Calculated properties

Within r2SCAN+rVV10+SOC, the (11-20) face of LaYZn2In2 (space group P-3m1) (film thickness 9.3 Å) (remark: doubtful: it includes the strain energy of another functional's geometry) is found to have a γ_surf of 1.32 J/m².